Simulation summary

HSE06 predicts that a (001) surface slab of Ca₂ScO₃ (thickness ≈ 10 Å, indexed as {110} in the underlying cubic cell, Sr substituted for the outermost Ca) has a work function of 3.21 eV.
PBEsol predicts that tetragonal ZrPd₆Sb (P4/mmm, tetragonal) has a density of states within about 0.4 eV of the Fermi level of 0.419 states/eV per atom.
TM gives In at the Mg position (InMg) in hexagonal Mg₃RhPd₂Ga₃ (P-62m, hexagonal) (substitution level 1/9) (remark: doubtful: it includes the strain energy of another functional's geometry) a substitution energy of 0.17 eV.
HISS gives a (100) surface slab of Fe₄Ni₅ (thickness ≈ 11 Å, indexed as {110} in the underlying cubic cell, Ru substituted for the outermost Fe) a computed band gap of 0.00 eV.
r²SCAN+rVV10 gives Br at the Se position (BrSe) (site 2 of 5) in trigonal Cd₄Zn₂Se₅Te (P3m1, trigonal) (substitution level 1/15) a substitution energy of 0.88 eV.
HSE06 gives a neutral S vacancy (next to 3 Mo) in Mo3VS4Te4 (Imm2) (24-atom cell, from the pure elements) (remark: doubtful: it includes the strain energy of another functional's geometry) a defect formation energy of 3.69 eV.
HSE06 gives Tl8S2TeSe (P-1) (remark: doubtful: it relaxed to a cell whose proportions differ from the given one's by over 8%) a volume of 35.1 Å³ per atom.
HSE06 gives tetragonal VRh₃Ga₂ (110) (P4/mmm, tetragonal) (6.0 Å thin film) a density of states within about 0.2 eV of the Fermi level of 0.458 states/eV per atom.
r²SCAN gives Cu at the Nb position (CuNb) in cubic Nb₃In (Pm-3n, cubic) (substitution level 1/24) a lattice constant a of 5.293 Å, a mean distance from the doped site to its 14 nearest neighbours of 3.082 Å and a change in volume per atom of -0.762 %.
r²SCAN gives a (10-10) surface slab of Zr₃Mn₃Ge₂Si (approximately 11 Å thick, indexed in the ordered unit cell, with Sn on the outermost Ge sites) a work function of 3.91 eV.
PBEsol predicts that orthorhombic CsRb₃Tl₂Cl₁₀ (Pmm2, orthorhombic) (remark: doubtful: the cell and its end members may not have kept one structure) has an energy of mixing from Cs2TlCl5 and Rb2TlCl5 in the I4mm structure of 0.456 meV/atom.
PET-OMAD-S (machine-learned potential) predicts that tetragonal Sr₂Pd (101) (I4/mcm, tetragonal) (5.1 Å thin film) has a surface energy of 0.38 J/m².
HSE12 predicts that trigonal Au₂Cu₃InSn₆ (10-10) (P-3m1, trigonal) (3.7 Å thin film) (remark: doubtful) has a density of states within about 0.2 eV of the Fermi level of 0.320 states/eV per atom.
r²SCAN predicts that I substituting for Se (next to 3 Sn) in a sheet of Sn3TeSe8 (1 in 24) has a lattice constant a of 7.771 Å, a height between the outermost atoms of 3.611 Å, a mean distance from the doped site to its 3 nearest neighbours of 3.142 Å and a change in area per atom of 1.042 %.
vdW-DF-cx gives the (110) surface of ScPd6Ga2 (C2/m) (7.7 Å film) (remark: doubtful: it includes the strain energy of another functional's geometry) a surface energy of 1.71 J/m².
r²SCAN gives a neutral Pd-site vacancy (VPd) in rhombohedral Co₃PdNi₃ (R3, rhombohedral) (28-site supercell) a density of states within about 0.4 eV of the Fermi level of 0.998 states/eV per atom, a spin polarisation near the Fermi level of -73.05 %, a net spin moment of the cell of 32.34 μB and a largest spin moment on one atom of 2.057 μB.
rVV10 gives monoclinic Ti₂MnTe₆ (C2/m, monoclinic) a density of states within about 0.2 eV of the Fermi level of 0.553 states/eV per atom, a spin polarisation near the Fermi level of 20.47 %, a shear modulus (Hill average) of 15.73 GPa, a Young's modulus (Hill average) of 40.55 GPa, a largest spin moment on one atom of 3.124 μB and a Poisson's ratio (Hill average) of 0.289.
r²SCAN+SOC predicts that In at the Au position (InAu) (site 2 of 2) in monoclinic TaAu₄ (C2/m, monoclinic) (substitution level 1/24) has a density of states within about 0.4 eV of the Fermi level of 0.582 states/eV per atom.
optPBE-vdW gives tetragonal Cu₈Se (100) (I4/mmm, tetragonal) (15.6 Å thin film) (remark: doubtful: it includes the strain energy of another functional's geometry) a surface energy of 0.93 J/m².
PET-OMAD-S (machine-learned potential) predicts that a neutral S self-interstitial (Sᵢ) in monoclinic La₆NSe₃S₂ (C2/m, monoclinic) (relative to the pure elements, supercell of 36 atoms) has a defect formation energy of -2.20 eV.
SOGGA predicts that Au substituting for Pd (next to 8 Pd and 4 Pt) in Pt2Pd3 (I4/mmm) (1 in 15) has a density of states within about 0.4 eV of the Fermi level of 1.619 states/eV per atom.
PBEsol gives trigonal Cs₂PbCl₆ (P-3m1, trigonal) a bulk modulus of 12 GPa.
r²SCAN gives AuCu4Mg3Zn (Fmm2) a density of states within about 0.4 eV of the Fermi level of 0.281 states/eV per atom and an energy of mixing from AuCu4Zn4 and AuCu4Mg4 in the I4/mmm structure of -9.291 meV/atom.
HSE06 predicts that Si at the Ga position (SiGa) (5-fold site) in orthorhombic La₂Cu₄Ga₃Sn (C222, orthorhombic) (substitution level 1/9) has a substitution energy of -0.49 eV.
r²SCAN gives Zr substituting for Y in Y2Pt3Cu (P63/mmc) (1 in 12) a lattice constant a of 5.483 Å, a lattice constant c of 8.280 Å, a mean distance from the doped site to its 16 nearest neighbours of 3.149 Å and a change in volume per atom of -0.579 %.
HSE06 gives Sn substituting for As (site 3 of 3) in Al6P2As3Sb (P3m1) (1 in 9) a computed widest gap near the Fermi level of 0.849 eV and a computed gap between filled and empty levels of 0.000 eV.
HSE06 predicts that a neutral Ga-on-P antisite (site 1 of 3) in In3Ga2P5 (Imm2) (30-atom cell) (remark: doubtful: the moment doesn't fit the electron count, so bands are partly filled on this k-mesh) has a computed widest gap near the Fermi level of 0.286 eV, a computed gap between filled and empty levels of 0.000 eV, a net spin moment of the cell of 1.5 μB and a largest spin moment on one atom of 0.186 μB.
r²SCAN predicts that a neutral interstitial B atom (Bᵢ) in rhombohedral Y₃Cu₂Ga₇ (R-3m, rhombohedral) (48-site supercell) has a density of states within about 0.4 eV of the Fermi level of 0.304 states/eV per atom.
MACE-MPA-0 (machine-learned potential) predicts that tetragonal Ni₅CuAl₄ (P4/mmm, tetragonal) (remark: without LO-TO splitting) has a top optical phonon of 339 cm⁻¹.
HSE06 gives Zn at the Au position (ZnAu) (next to 2 Si) in orthorhombic Ba₂Au₃Si (Pmm2, orthorhombic) (substitution level 1/12) a substitution energy of 0.60 eV.
HSE06 predicts that the (11-20) surface of MgCd2HgTe4 (R3m) (11.5 Å film) has an ionization potential of 5.70 eV.
r²SCAN gives Zn at the Ag position (ZnAg) in tetragonal AgCu₆ (I4/mmm, tetragonal) (substitution level 1/5) a substitution energy of -0.61 eV.